DFT results

Within ωB97M-V/SMD//B3LYP-D4, the aqueous cleavage of the Si-H bond of Si(GeH3)F2-H (a cluster model of SiGe) by OH⁻ (3 further explicit waters, etchant at 1 mol/L, associative path) (remark: this method missed its lab check; in ωB97M-V/SMD it lies below a neighboring minimum, so is no barrier from that side) is found to have a free energy of the third transition state (2 hydrogen transfers) relative to the isolated reactants at 25 °C of 13.2 kJ/mol.
HF/AcOH-induced Si–O scission in Si(OH)F2-OSiH3 (a cluster mimicking SiO2) in aqueous medium (associative route in 1 M pre-associated etchant with 3 extra explicit solvent waters) was studied in PBE0-D3(BJ)/SMD//B3LYP-D4 (remark: this method missed its lab check; no saddle was found, so a constrained structure stands in for it; in ωB97M-V/SMD it lies below a neighboring minimum, so is no barrier from that side), where its G(TS3, Si-O breaking) − ΣG(isolated reactants) at 25 °C equals 22.1 kJ/mol.
Within ωB97M-V/C-PCM//B3LYP-D4, the aqueous cleavage of the Si-N bond of Si(NH2)2(OH)-NHSiH3 (a cluster model of silicon nitride) by water (helped by NH4⁺) (3 further explicit waters, etchant at 1 mol/L, associative path) (remark: this method missed its lab check; in ωB97M-V/SMD it lies below a neighboring minimum, so is no barrier from that side) is found to have a Gibbs free energy of TS3 (H transfer) relative to the separated reactants at 25 °C of 10.8 kJ/mol.
aqueous-phase Si–H bond breaking induced by OH⁻ in the SiH(GeH3)F–H cluster representing SiGe (plus 3 explicit H2O, etchant conc. 1 M, proceeding associatively) was studied in LC-ωPBE-D3(BJ)/SMD//B3LYP-D4 (remark: this method missed its lab check; in ωB97M-V/SMD it lies below a neighboring minimum, so is no barrier from that side), where its Gibbs free energy of TS3 (H transfer) relative to the separated reactants at 25 °C equals 14.1 kJ/mol.
Within ωB97M-V/C-PCM//B3LYP-D4, the attack of aqueous F⁻ that breaks the Si–Si bond of the SiGe cluster model Si(GeH3)(SiH3)(OH)-SiH3 (plus 3 explicit H2O, etchant conc. 1 M, proceeding associatively) (remark: this method missed its lab check; in ωB97M-V/SMD it lies below a neighboring minimum, so is no barrier from that side) is found to have a Gibbs free energy of TS3 (H transfer) relative to the separated reactants at 25 °C of 46.5 kJ/mol.
Ge-O bond breaking by HF(aq) plus H3O⁺(aq) in GeO2 modeled as a Ge(OH)2F-OGe(OH)3 cluster (associative route in 1 M pre-associated etchant with 3 extra explicit solvent waters) was studied in ωB97M-V/SMD//B3LYP-D4 (remark: this method missed its lab check; no saddle was found, so a constrained structure stands in for it), where its G(TS3, Ge-O breaking) − ΣG(isolated reactants) at 25 °C equals 24.3 kJ/mol.
Within r²SCAN-D4/SMD//B3LYP-D4, the aqueous cleavage of the Si-N bond of Si(OH)2-NH in the ring Si(OH)2NH(SiH2NH)3 (a cluster model of silicon nitride) by F⁻ (plus 3 explicit H2O, etchant conc. 1 M, proceeding associatively) (remark: this method missed its lab check) is found to have a relative Gibbs energy of TS3 (Si-N scission and H transfer, 25 °C, separated reactants = 0) of 58.3 kJ/mol and a G_rel of the product complex (25 °C, reference: infinitely separated reactants) of -6.5 kJ/mol.
Si–O bond cleavage in Si(OH)3-OSi(OH)3 (a cluster model of SiO2) by H2SO4 in aqueous solution (associative route in 1 M pre-associated etchant with 3 extra explicit solvent waters) was studied in PBE0-D3(BJ)/SMD//B3LYP-D4 (remark: this method missed its lab check; in ωB97M-V/SMD it lies below a neighboring minimum, so is no barrier from that side), where its G(TS3, Si-O breaking) − ΣG(isolated reactants) at 25 °C equals 58.3 kJ/mol.
the aqueous cleavage of the Si-N bond of Si(OH)2-NH in the ring Si(OH)2NH(SiH2NH)2 (a cluster model of silicon nitride) by HF with H3O⁺ (associative route in 1 M pre-associated etchant with 3 extra explicit solvent waters) was studied in ωB97M-V/SMD//B3LYP-D4 (remark: this method missed its lab check; no saddle was found, so a constrained structure stands in for it), where its G(TS3, Si-N breaking) − ΣG(isolated reactants) at 25 °C equals -23.7 kJ/mol.
Within ωB97M-V/C-PCM//B3LYP-D4, Si–Si bond cleavage in the silicon cluster model SiH2(SiH3)-SiH3 by OH⁻ in the presence of N(CH3)4⁺ in aqueous solution (associative route in 1 M pre-associated etchant with 3 extra explicit solvent waters) (remark: this method missed its lab check; in ωB97M-V/SMD it lies below a neighboring minimum, so is no barrier from that side) is found to have a Gibbs free energy of TS3 (H transfer) relative to the separated reactants at 25 °C of 17.3 kJ/mol.
Within LC-ωPBE-D3(BJ)/SMD//B3LYP-D4, the aqueous cleavage of the Si-H bond of SiH(SiH3)2-H (a cluster model of silicon) by OH⁻ (3 further explicit waters, etchant at 1 mol/L, associative path) (remark: this method missed its lab check; in ωB97M-V/SMD it lies below a neighboring minimum, so is no barrier from that side) is found to have a Gibbs free energy of TS3 (H transfer) relative to the separated reactants at 25 °C of 63.0 kJ/mol.
the aqueous cleavage of the Sn-O bond of Sn(OH)3-OSn(OH)2CH3 (a cluster model of a tin-oxo resist) by HF (3 further explicit waters, etchant at 1 mol/L, a path on which the metal first binds the new group) was studied in ωB97M-V/C-PCM//B3LYP-D4 (remark: this method missed its lab check; in ωB97M-V/SMD it lies below a neighboring minimum, so is no barrier from that side; includes the metal's uptake of water; the metal may hold too few waters; forms with a further bridge, which can be much lower, were left out), where its G(TS3, Sn-O breaking) − ΣG(isolated reactants) at 25 °C equals -47.0 kJ/mol.
the reaction of H3O⁺(aq) with the SiO2 model cluster Si(OH)3-OSi(OH)3 that hydrolyzes the Si–O bond (plus 4 explicit H2O, etchant conc. 1 M, proceeding associatively) was studied in LC-ωPBE-D3(BJ)/SMD//B3LYP-D4 (remark: this method missed its lab check; in ωB97M-V/SMD it lies below a neighboring minimum, so is no barrier from that side; a structure keeps a stray imaginary mode; probably too high, as the hydronium must stay beside the bond), where its Gibbs free energy of TS3 (H transfer) relative to the separated reactants at 25 °C equals 73.3 kJ/mol.
the HF2⁻-induced splitting of the Si–N bond of the water-solvated silicon nitride cluster Si(NH2)F2-NHSiH3 (plus 3 explicit H2O, etchant conc. 1 M, proceeding associatively) was studied in ωB97M-V/C-PCM//B3LYP-D4 (remark: this method missed its lab check; no saddle was found, so a constrained structure stands in for it), where its G(TS3, Si-N breaking) − ΣG(isolated reactants) at 25 °C equals 25.8 kJ/mol.
the reaction of the F⁻ anion with SiH(GeH3)F–GeH3 (model compound for SiGe) that cleaves the Si–Ge linkage in water (plus 3 explicit H2O, etchant conc. 1 M, proceeding associatively) was studied in r²SCAN-D4/SMD//B3LYP-D4 (remark: this method missed its lab check; no saddle was found, so a constrained structure stands in for it), where its Gibbs free energy of TS3 (Si-O bond formation) relative to the separated reactants at 25 °C equals 43.5 kJ/mol.